First-principles data

crystal  space group  theory  d<sub>max</sub> at 1064 nm for E(2ω) ∥ E(ω) [pm/V]  powder SHG coefficient at 1064 nm [pm/V]  NLO FOM d²/n³ (phase-matched, 1064 nm) [pm²/V²]
triclinic ZrHf<sub>3</sub>O<sub>8</sub>  No. 1  at 1064 nm, r²SCAN carried to HSE06's gap by Miller's rule  5.85  3.23  0.67